Crystal	Space group	Functional	Result	experiment
boron nitride	F-43m, #216	DFT (r2SCAN)	D<sub>calc</sub> 3.50 g cm⁻³; decomposition energy (negative if stable) 59 meV atom⁻¹; atomization energy per atom 6.81 eV per atom	density = 3.48 g/cm³ (cubic, theoretical full density), cohesive energy = 309 kcal/mol (cubic, four-coordinate structure)
Fe<sub>2</sub>Ga<sub>4</sub>Ti	I4/mmm, #139	DFT (r2SCAN)	D<sub>calc</sub> 6.61 g cm⁻³; atomization energy per atom 3.74 eV per atom; N(E<sub>F</sub>) 0.488 per eV per atom	-